rev-vdW-DF2 gives the reaction CH2CF2* → CHCF2* + H* on Rh(100) a transition-state C–H bond length for the bond being broken of 1.62 Å, an absolute value of the transition-state imaginary frequency, frozen slab of 794 cm^-1, a total net Bader charge of the adsorbed species in the TS geometry of -0.42 e and a ZPE difference between transition state and initial state of -0.15 eV.

rev-vdW-DF2 gives the dissociation of adsorbed CH3CH(CH3)OH into adsorbed CH3CH(CH2)OH and H on Cl-precovered Ir(111) (7.8 Cl atoms per nm²) (1.03 nm² cell) (remark: the layer rearranges into a higher form than its reference, and a lower one may exist; the search may have missed a lower arrangement of the layer) a transition-state C–H bond length for the bond being broken of 1.55 Å, an absolute value of the transition-state imaginary frequency, frozen slab of 737 cm^-1, a total net Bader charge of the adsorbed species in the TS geometry of 0.23 e and a ZPE difference between transition state and initial state of -0.12 eV.

rev-vdW-DF2 gives the dissociation of adsorbed CH3CH(CH3)OH into adsorbed CH3CH(CH2)OH and H on O-precovered Ru(0001) (9.8 O atoms per nm²) (1.02 nm² cell) (remark: the barrier may be too high, as the path starts above the reactants' lowest state) a transition-state C–H bond length for the bond being broken of 1.60 Å, an absolute value of the transition-state imaginary frequency, frozen slab of 709 cm^-1, a total net Bader charge of the adsorbed species in the TS geometry of -0.01 e and a ZPE difference between transition state and initial state of -0.13 eV.